First-principles data

Q: What does DFT (r2SCAN) give for LiTl11Pa4F32 (011) (space group No. 1) (remark: perhaps lowered by a distortion)?
A: The surface formation energy is 0.23 J/m^2.

Task: estimate the DFT (r2SCAN) result for ScHf7N10 (010) (space group No. 6).
Answer: surface formation energy 1.42 J/m^2